Calculations on monoclinic yttrium oxyhydroxide with r2SCAN shifted to the HSE06 gap yield a long-wavelength index of refraction of 1.83, an electronic part of the relative permittivity (ε_el) of 3.33, a real part of the complex refractive index at 589 nm of 1.85, a long-wavelength birefringence of 0.049, a birefringence at 589 nm of 0.051 and an Abbe's number of 51. As measured, YO(OH) (P21/m) has a size of the birefringence of 0.01 (at 589 nm).